Simulation summary

Crystal & System & Theory & Remark & Result \\
\hline
clean (0001) surface of cobalt & surface Co atom (bonded to 9 Co, and to Cl of the adsorbate; level with the adsorbate-free surface's top heavy atom; one of 3 alike) beside reacted MoO2Cl2 (split into ClMoO2 (on Co) and Cl (on Co)), coverage 1.19 per nm² & RPBE ΔSCF on r²SCAN+rVV10 geometries & its lab check passed, but had no case like this; its calibration, in a metal, may not carry over; other products may be lower; about the mean of a spin-split line & Fermi-referenced Co 2p3/2 XPS binding energy calibrated to a single measured peak 778.09 eV \\
adsorbate-free CoSi₂(111) cut to expose an intact Si-Co-Si sandwich layer & surface Co atom (bonded to 7 Si, and to C of the adsorbate; 0.4 Å below the adsorbate-free surface's top heavy atom) beside reacted EtCOOH (split into C3H5O (on Co and Si) and OH (on Si)), coverage 0.91 per nm² & r²SCAN ΔSCF on r²SCAN+rVV10 geometries & its lab check passed, but had no case like this; its calibration, in a metal, may not carry over; other products may be lower & Fermi-referenced Co 2p3/2 XPS binding energy calibrated to a single measured peak 778.94 eV \\
pristine RuAl(110) & Co atom (bonded to 5 C and Co) of intact adsorbed dicobalt hexacarbonyl tert-butylacetylene, coverage 1.00 per nm² & r²SCAN ΔSCF on r²SCAN+rVV10 geometries & its lab check passed, but had no case like this; its calibration, in a metal, may not carry over; at best metastable, as a reacted form is lower; less sure for a transition metal in a compound & Fermi-referenced Co 2p3/2 XPS binding energy calibrated to a single measured peak 779.99 eV \\
amorphous SiO₂ with 4.1 OH groups/nm² & Co atom (in a molecule with no bond to the surface; bonded to 5 C and Co; one of 2 alike) of intact adsorbed dicobalt hexacarbonyl tert-butylacetylene, coverage 0.69 per nm² & r²SCAN ΔSCF on r²SCAN+rVV10 geometries & its lab check passed, but had no case like this; one small patch, and a learned potential made the glass; the surface is metastable, as it has a lower form; its calibration, in a metal, may not carry over; less sure for a transition metal in a compound & Co 2p3/2 core-level binding energy (CLBE, from the surface's pre-adsorption vacuum level, aligned to one measured peak) 786.21 eV \\